{"formula": "Co4Ni4Pt", "sg": "I4/mmm", "xc": "r²SCAN", "Fermi-level density of states g(EF) in the presence of SOC [per eV per atom]": 0.80, "E_coh (SOC) [eV atom⁻¹]": 4.70}
{"formula": "KGd(SeO4)2", "sg": "P-3m1", "xc": "HSE06", "theoretical smallest direct band-gap energy Eg,dir [eV]": 5.97}
{"formula": "ordered LaTe0.25Se0.25S0.5", "sg": "P2/m", "xc": "r2SCAN+rVV10", "distance between the nearest lanthanum and sulfur atoms [Å]": 2.87, "distance between the nearest lanthanum and selenium atoms [Å]": 3.12, "distance between the nearest lanthanum and tellurium atoms [Å]": 3.21}
{"formula": "BaF4Pd", "sg": "Fddd", "xc": "r2SCAN shifted to the HSE06 gap", "direct optical absorption onset E_onset at 1 μm⁻¹ [eV]": 3.63, "theoretical onset–gap separation (E_onset − E_gap) [eV]": 0.12, "direct optical absorption onset E_onset at 10 μm⁻¹ [eV]": 3.67, "direct absorption coefficient at 589 nm [per μm]": 0.00, "maximum theoretical PV efficiency for a 0.5-micrometer-thick absorber (direct absorption only) [%]": 0.7}